{"compound": "Ca2Sc2Bi2S", "space_group": "I4/mmm", "method": "r2SCAN+rVV10", "average atomic basin volume of calcium from Bader analysis [Å^3]": 16.3, "average atomic basin volume of scandium from Bader analysis [Å^3]": 12.8, "average atomic basin volume of bismuth from Bader analysis [Å^3]": 53.8, "average atomic basin volume of sulfur from Bader analysis [Å^3]": 25.0}